{"formula": "Sr5CaO6", "sg": "#12", "case": "(10-1) surface, outermost layer Sr5CaO6, subsurface Sr5CaO6, from the bulk band edges", "xc": "HSE06 hybrid DFT", "ionization potential [eV]": 4.6}
{"formula": "MgCdSe2", "sg": "#115", "case": "(112) surface, outermost layer MgCdSe2, subsurface MgCdSe2, from the bulk band edges", "xc": "r2SCAN+rVV10", "ionization potential [eV]": 6.3}
{"formula": "BaNb2V2O11", "sg": "#166", "case": "(01-12) surface, outermost layer half a layer of O, subsurface O, from the bulk band edges", "xc": "HSE06 hybrid DFT", "ionization potential [eV]": 9.9}
{"formula": "Cu2InGaTe2Se2", "sg": "C2", "case": "(110) surface, ending in Te over Ga, from the bulk band edges", "xc": "r2SCAN+rVV10", "ionization potential [eV]": 4.9}
{"formula": "Li2CuW2O8", "sg": "#2", "case": "(101) surface, outermost layer O, subsurface Li, from the bulk band edges", "xc": "r2SCAN meta-GGA", "ionization potential [eV]": 7.0}
{"formula": "La4Cu3MoO12", "sg": "#11", "case": "(001) surface, outermost layer O, subsurface La2MoO5, from the bulk band edges", "xc": "HSE06 hybrid DFT", "ionization potential [eV]": 6.5}
{"formula": "Ca3In2P4", "sg": "Pnnm", "case": "(110) surface, ending in P over In, Ca and P, from the bulk band edges", "xc": "r2SCAN meta-GGA", "ionization potential [eV]": 4.5}
{"formula": "La6IrO12", "sg": "#148", "case": "(11-20) surface, outermost layer La, subsurface O, from the bulk band edges", "xc": "r2SCAN meta-GGA", "ionization potential [eV]": 3.7}
{"formula": "CuAu-ordered Ga2AsP", "sg": "P-4m2", "case": "(001) surface, ending in half a plane of Ga over As, from the bulk band edges", "xc": "HSE06 hybrid DFT", "ionization potential [eV]": 5.0}
{"formula": "PbNiF6", "sg": "#148", "case": "(0001) surface, outermost layer half a layer of Ni, subsurface 3 F, from the bulk band edges", "xc": "r2SCAN+U", "ionization potential [eV]": 9.6}
{"formula": "AgInSeS", "sg": "#24", "case": "(110) surface, outermost layer AgInSe2, subsurface S, from the bulk band edges", "xc": "HSE06 hybrid DFT", "ionization potential [eV]": 6.1}
{"formula": "Ba2P7Cl", "sg": "#11", "case": "(001) surface, outermost layer P, subsurface P and Ba, from the bulk band edges", "xc": "r2SCAN+rVV10", "ionization potential [eV]": 4.6}
{"formula": "AgNiF5", "sg": "#15", "case": "(100) surface, outermost layer F, subsurface F and AgNiF, from the bulk band edges", "xc": "r2SCAN+U", "ionization potential [eV]": 8.5}
{"formula": "chalcopyrite silver aluminum disulfide", "case": "(101) surface, outermost layer S, subsurface Al, from the bulk band edges", "xc": "r2SCAN meta-GGA", "ionization potential [eV]": 6.5}
{"formula": "FeSi-type ruthenium monosilicide", "sg": "#198", "case": "(100) surface, outermost layer Ru, subsurface Si, from the bulk band edges", "xc": "HSE06 hybrid DFT", "ionization potential [eV]": 4.7}
{"formula": "Sr2Ca2As2O", "sg": "#139", "case": "(001) surface, outermost layer Sr, subsurface As, from the bulk band edges", "xc": "HSE06 hybrid DFT", "ionization potential [eV]": 3.3}
{"formula": "strontium gallate (SrGa2O4)", "sg": "#40", "case": "(010) surface, outermost layer Ga2O2, subsurface O, from the bulk band edges", "xc": "HSE06 hybrid DFT", "ionization potential [eV]": 8.0}
{"formula": "MnSO4", "sg": "Cmcm", "case": "(110) surface, ending in O over S and 2 O, from the bulk band edges", "xc": "HSE06 hybrid DFT", "ionization potential [eV]": 10.1}
{"formula": "In3AlSb4", "sg": "#215", "case": "(110) surface, outermost layer In2Sb2, subsurface InAlSb2, from the bulk band edges", "xc": "HSE06 hybrid DFT", "ionization potential [eV]": 4.9}
{"formula": "C9H7BrCuN3O2", "sg": "#2", "case": "(110) surface, outermost layer CuH, subsurface H, from the bulk band edges", "xc": "HSE06 hybrid DFT", "ionization potential [eV]": 5.5}
{"formula": "titanium(IV) oxysulfate (TiO(SO4))", "sg": "#15", "case": "(010) surface, outermost layer 2 O, subsurface 2 O and Ti, from the bulk band edges", "xc": "r2SCAN meta-GGA", "ionization potential [eV]": 8.5}
{"formula": "C28H22CuN8O6", "sg": "#2", "case": "(010) surface, outermost layer H, subsurface O (out of CHO), H, half a layer of H, H, 2 N, C, CH (out of CHO) and O, from the bulk band edges", "xc": "r2SCAN+rVV10", "ionization potential [eV]": 5.6}
{"formula": "Gd2Ti4O11", "sg": "#15", "case": "(10-1) surface, outermost layer O, subsurface O and Gd, from the bulk band edges", "xc": "r2SCAN meta-GGA", "ionization potential [eV]": 7.6}
{"formula": "CdZnTe2", "sg": "#8", "case": "(010) surface, outermost layer CdZnTe2, subsurface CdZnTe2, from the bulk band edges", "xc": "r2SCAN+rVV10", "ionization potential [eV]": 5.4}
{"formula": "Rb3Sb2Br9", "sg": "#164", "case": "(10-12) surface, outermost layer half a layer of Br, subsurface Sb, from the bulk band edges", "xc": "HSE06 hybrid DFT", "ionization potential [eV]": 6.1}
{"formula": "o-MgB12C2", "case": "(101) surface, outermost layer MgC2, subsurface 4 B, from the bulk band edges", "xc": "r2SCAN meta-GGA", "ionization potential [eV]": 4.0}
{"formula": "lithium hexafluorotitanate(III) (Li3TiF6)", "sg": "#15", "case": "(010) surface, outermost layer 3 Li, subsurface Li6F12, from the bulk band edges", "xc": "HSE06 hybrid DFT", "ionization potential [eV]": 5.2}
{"formula": "GeSiS4", "sg": "I-4", "case": "(110) surface, ending in Ge over S, from the bulk band edges", "xc": "r2SCAN meta-GGA", "ionization potential [eV]": 6.2}
{"formula": "Cs3Y2Br9", "sg": "R-3c", "case": "(11-20) surface, ending in 2 Br over 2 Cs, from the bulk band edges", "xc": "HSE06 hybrid DFT", "ionization potential [eV]": 6.7}
{"formula": "GeSiO4", "sg": "P3121", "case": "(01-12) surface, ending in O over O, from the bulk band edges", "xc": "r2SCAN meta-GGA", "ionization potential [eV]": 8.5}
{"formula": "Ba2BiAlS5", "sg": "#36", "case": "(100) surface, outermost layer Ba2BiAlS5, subsurface Ba2BiAlS5, from the bulk band edges", "xc": "r2SCAN+rVV10", "ionization potential [eV]": 5.0}
{"formula": "C2H5KN3O3PS2", "sg": "P-1", "case": "(010) surface, ending in H over HO, from the bulk band edges", "xc": "HSE06 hybrid DFT", "ionization potential [eV]": 6.2}